compound & system & functional & remark & Mn 2p3/2 BE (vs. E$_{vac}$ of the adsorbate-free surface, one-point calibration to experiment) [eV] \\
\hline
hydrogen-passivated Si(100)-2×1 surface with a single H on every dimer atom & Mn atom (in C5H5Mn; bonded to 5 C, and to Si of the surface) of the adsorbed product of the step Si-H* + MnCp2 → Si-Mn(C5H5)* + CpH, surface coverage 0.85 nm⁻² & HSE06 ΔSCF on r²SCAN+rVV10 geometries & its lab check passed, but had no case like this; its calibration, in a metal, may not carry over; the product may have lower forms; less sure, as electrons probably drifted into a level that the hole pulls down; about the mean of a spin-split line; less sure for a transition metal in a compound & 645.58 \\